Calculated properties

According to r2SCAN+rVV10, orthorhombic PbInSeI in Pmmn, #59 has a magnetic moment per atom of 0.0 μB per atom.
At the r2SCAN meta-GGA level, tetragonal CdPb in I4₁md, #109 shows a magnetic moment per atom of 0.0 μB per atom.
According to r2SCAN+rVV10, trigonal NaTlBi₂ in P3̄m1, #164 has a magnetic moment per atom of 0.0 μB per atom.
According to r2SCAN meta-GGA, monoclinic NaPrP₂S₆ in P2₁/c, #14 (remark: 4f moments left out) has a magnetic moment per atom of 0.0 μB per atom.